| Compound | Symmetry | Case | Functional | Result | experiment |
|---|---|---|---|---|---|
| YO2 | No. 12 | lattice parameters set to LaO2 values | HSE06+BSE | binding energy of the lowest zero-momentum exciton 2.174 eV; optical gap (lowest bright exciton) 3.141 eV; index of refraction at 589 nm (excitons included) 2.114 | - |
| zincblende beryllium monoxide | - | (001) plane strained biaxially by -3% | HSE06+BSE | binding energy of the lowest zero-momentum exciton 0.639 eV; optical gap (lowest bright exciton) 9.068 eV; index of refraction at 589 nm (excitons included) 1.820 | unstrained BeO (P63mc): refractive index 1.73; unstrained BeO (wurtzite, P63mc): exciton binding energy 175 meV |
| RbScPH | No. 186 | - | HSE06+BSE | binding energy of the lowest zero-momentum exciton 0.822 eV; optical gap (lowest bright exciton) 2.149 eV | - |
| BaPbBO3Br | No. 143 | (0001) plane strained biaxially by +1.2% | HSE06+BSE | binding energy of the lowest zero-momentum exciton 1.047 eV; optical gap (lowest bright exciton) 4.312 eV; index of refraction at 589 nm (excitons included) 1.997 | - |
| Ca2SnF8 | No. 12 | - | HSE06+BSE | binding energy of the lowest zero-momentum exciton 1.656 eV; optical gap (lowest bright exciton) 5.583 eV; index of refraction at 589 nm (excitons included) 1.532 | - |
| CaZrO3 (calcium zirconium trioxide) | No. 63 | - | G0W0+BSE | binding energy of the lowest zero-momentum exciton 0.456 eV; index of refraction at 589 nm (excitons included) 2.121 | CaZrO3 (orthorhombic perovskite, Pnma): refractive index 2.05 (at 589 nm, least principal value) |
| K3NaMo2O8 | P-3m1 | - | G0W0+BSE | binding energy of the lowest zero-momentum exciton 3.014 eV; optical gap (lowest bright exciton) 4.487 eV; index of refraction at 589 nm (excitons included) 1.692 | - |
| Li2ZnI4 | Cmmm | - | HSE06+BSE | binding energy of the lowest zero-momentum exciton 0.441 eV; index of refraction at 589 nm (excitons included) 2.347 | - |